Computed values

Bi incorporated on the Te sublattice (site 1 of 4) in PtSTe (space group Pm) (1 in 8) was studied in r2SCAN+SOC (remark: doubtful: it includes the strain energy of another functional's geometry), where its substitutional energy equals 0.16 eV.
Within r2SCAN+rVV10, Mn incorporated on the Fe sublattice in FeAl2 (space group Fddd) (1 in 16) (remark: doubtful) is found to have a substitutional energy of -1.78 eV.
Hg incorporated on the In sublattice (site 1 of 2) in In2AlP3 (space group C2221) (1 in 8) was studied in AM05 (remark: doubtful: it includes the strain energy of another functional's geometry), where its substitutional energy equals 1.44 eV.
Within MACE-MPA-0 (machine-learned potential), In incorporated on the Fe sublattice in Fe2Al3Si (space group Fd-3m) (1 in 8) is found to have a substitutional energy of 3.36 eV.
Within r2SCAN, Pt incorporated on the Ni sublattice in Ir2NiCu2Al3 (space group Cmm2) (1 in 4) is found to have a substitutional energy of -0.35 eV.
Within GAM, Al incorporated on the Mn sublattice in TlCuMnSe2 (space group I-4m2) (1 in 5) (remark: not the ground state; doubtful: it includes the strain energy of another functional's geometry) is found to have a substitutional energy of 1.42 eV.
Cu incorporated on the Pd sublattice in pyrite-type palladium dinitride (1 in 16) was studied in PBEsol (remark: doubtful), where its substitutional energy equals 0.48 eV.
W incorporated on the As sublattice in tantalum monoarsenide (space group I41md) (1 in 18) was studied in PBEsol, where its substitutional energy equals 4.32 eV.
Cu incorporated on the Zn sublattice in Sc2ZnO4 spinel (1 in 4) was studied in r2SCAN, where its substitutional energy equals 2.73 eV.
Within r2SCAN+rVV10, Re incorporated on the Zn sublattice in LiNbO3-type zinc tin trioxide (1 in 8) is found to have a substitutional energy of 4.13 eV.
Ag incorporated on the Ni sublattice in VNiP (space group P-62m) (1 in 9) was studied in MACE-MPA-0 (machine-learned potential), where its substitutional energy equals 2.83 eV.
Within r2SCAN, vanadium incorporated on the Hf sublattice (6-fold site) in Hf3Co4Ge2Si2 (space group C2/m) (1 in 9) is found to have a substitutional energy of 1.67 eV.